Simulation summary

Pt2MoS6 (C2/m, No. 12); PET-OMat-S (machine-learned potential) (remark: doubtful: it includes the strain energy of another functional's geometry); E_form: -0.3 eV/atom
WRh7 (Fm-3m, No. 225); LDA (remark: doubtful: it includes the strain energy of another functional's geometry); E_form: -0.1 eV/atom
Ca2MgO3 (Immm, No. 71); RPA@r2SCAN; E_form: -3.1 eV/atom
Fe2Cu3Ge (P6_3/mmc, No. 194); GGA-PBEsol; E_form: 0.1 eV/atom
BaTiPb2O6 (P4mm, No. 99); r²SCAN; E_form: -2.2 eV/atom
MnIr3Al2 (P-3m1, No. 164); HSE (remark: doubtful: it includes the strain energy of another functional's geometry); E_form: -1.0 eV/atom
PbHgSe2 (Pnma, No. 62); r²SCAN; E_form: -0.4 eV/atom
TaWV2S8 (P3m1, No. 156); rVV10; E_form: -1.0 eV/atom
C18H12Br4 (P-1); TM (remark: doubtful: it includes the strain energy of another functional's geometry); E_form: 0.0 eV/atom
yttrium disilicide (YSi2) (Cmcm, No. 63); MACE-MPA-0 (machine-learned potential); E_form: -0.5 eV/atom
Sc3C (R-3c, No. 167); r2SCAN+rVV10 (remark: doubtful: it includes the strain energy of another functional's geometry); E_form: -0.4 eV/atom
TiCoNiZn (F-43m, No. 216); LDA; E_form: -0.4 eV/atom
silver gallium sulfide (AgGaS2) (P3m1, No. 156); r²SCAN; E_form: -0.5 eV/atom [experimental value: AgGaS2 (I-42d): formation enthalpy = -302.8 kJ/mol (298 K, EMF)]
rhombohedral B13N2; r²SCAN; E_form: -0.2 eV/atom
A15 V3Sn; GGA-PBEsol; E_form: -0.1 eV/atom [experimental value: formation enthalpy = -66.9 kJ/mol (cubic, 298 K)]
Sc5GaTe4 (I4/m, No. 87); PET-OMat-S (machine-learned potential); E_form: -1.0 eV/atom